r2SCAN with spin-orbit coupling, ΔSCF scaled to measurement gives HfGeO4 (I41/a) a Bi³⁺ A-band absorption energy of 4.70 eV.
r2SCAN+rVV10 predicts that the (111) surface of α-SrCN2 (Pnma) has a surface energy σ of 0.69 J m-2.
r²SCAN gives NaCl-type TmN a mass density of 11.07 g cm⁻³ and an energy relative to competing phases of -361 meV atom⁻¹. In experiments on TmN (Fm-3m), the density is 10.84 g/cm³ (cubic, theoretical density).
r²SCAN predicts that the Y2MgNi2(210) surface (P4/mbm) (treated as non-magnetic) has a surface energy σ of 1.29 J m-2.
HSE gives Tl2Sn3O7 (P-1) a calculated band gap Eg of 2.88 eV.
r2SCAN+rVV10 predicts that the (111) surface of PbInCl7 (C2/m) has a surface energy σ of 0.20 J m-2.
r2SCAN+rVV10 predicts that TiBr (R-3m) has a mass density of 4.98 g cm⁻³, a cohesion energy of 4.18 eV atom⁻¹ and a density of states at the Fermi level of 0.25 per eV per atom.
GGA-PBE gives the (102) surface of KCu4S3 (P4/mmm) a work function Φ of 4.57 eV.
PBEsol gives Cu: the Cu(100) surface with 1 Cu, 1 O and 1 H added, structure 43f370 an energy change from the start of -0.30 eV.
r2SCAN+rVV10 predicts that NaHf2ZrN4 (R3m) has a mean atomic volume of 12.3 Å^3/atom.
embedded-cluster CASCI(3,5) on r2SCAN orbitals gives Cr3+-doped K2NaScF6 compressed to 2 GPa a ²E energy above the ground state of 1.963 eV, a ⁴T_2 vertical excitation energy of 1.806 eV, a ⁴T_2 absorption–emission Stokes shift of 0.338 eV and an emission energy of 1.468 eV.
r2SCAN+U predicts that NaMn2O4 (P2/m) has a mass density of 3.82 g cm⁻³.
r2SCAN+rVV10 predicts that vacancy-ordered double perovskite Rb2TeBr6 (Fm-3m) has a total magnetic moment per atom of 0.00 μ_B/atom.
r2SCAN+rVV10 gives BeInF3 (Pbca) a formation enthalpy of -2.83 eV atom⁻¹.
HSE gives B1 ZnO a calculated minimum direct energy gap of 3.96 eV. Experiment gives ZnO (P63mc) a band gap of 3.4 eV (298 K).
r2SCAN+rVV10 gives the Ca2Pd3Ge(0001) surface (R-3m) (same facet, different termination) a surface energy σ of 1.24 J m-2.